crystal & symmetry & functional & result \\
\hline
Li2CdSiS4 & Pmn2_1 & r2SCAN & EFG Vzz (Li) 0.043 ×10²¹ V/m²; EFG asymmetry parameter η at the Li site 0.69; magnitude of CQ(Li) 0.042 MHz; highest-frequency Li NQR line 0.023 MHz; EFG Vzz (Cd) 2.64 ×10²¹ V/m²; EFG asymmetry parameter η at the Cd site 0.05 \\
C16H12Cl2O3 & Cc & r²SCAN+rVV10 shifted to the HSE06 gap & n (E ∥ b, λ = 589 nm) 1.61; n(589 nm) at 24° from c 1.80; refractive index at 589 nm for light polarized at 17° to a 2.07 \\
C2H6BaN4O5 & P2_1/c & HSE06 & calculated minimum direct energy gap 5.92 eV; calculated SOC-corrected band gap 5.90 eV \\
Nb6VPt & Pm-3 & r2SCAN & CIELAB lightness L* 85; CIE a* -1; CIELAB b* (+ yellow, − blue) 5; metric chroma C*ab 5 \\
ordered Ta0.5Nb0.5W & F-43m & r2SCAN & shortest Nb–W bond length 2.79 angstrom; shortest Ta–Nb bond length 2.79 angstrom; shortest Ta–W bond length 2.79 angstrom \\
Cs2PtBrCl5 & I4mm & r²SCAN+rVV10 & elastic shear modulus 9.1 GPa; elastic modulus (E) 22.9 GPa; lateral contraction ratio ν 0.26; crystal density 4.47 g/cm3; bulk modulus 15.9 GPa; universal elastic anisotropy index 0.41 \\
CsCl-type SnTe & - & r²SCAN+rVV10 & volume-normalised absorption cross-section of a small spherical particle in water over 400–700 nm 6.6 μm²/μm³; volume-normalised absorption cross-section of a small spherical particle in water over 700–1350 nm 6.9 μm²/μm³ \\
gamma-Na2B4O7 & P-1 & HSE06 & calculated band-gap energy 6.80 eV \\